Simulation summary

* KRbMnF5 [Pmmm]: optB88-vdW+U+SOC (remark: doubtful: it includes the strain energy of another functional's geometry) alloy formation enthalpy from the P4/mmm parent compounds Rb2MnF5 and K2MnF5 -0.202 meV per atom